{"compound": "ordered Sn0.5Si2.5Pb", "space_group": "Cm", "method": "r²SCAN", "ρ [g/cm³]": 5.319, "mean distance to the closest neighbouring atom [Å]": 2.465, "a-axis length [Å]": 13.96, "length of lattice vector b [Å]": 4.189, "cell length c [Å]": 7.289, "β angle of the conventional unit cell [°]": 99.34}
{"compound": "2H-TaS2", "method": "DFT-LDA", "D(E) averaged from about 0.2 eV below to about 0.2 eV above EF [states/eV per atom]": 0.795}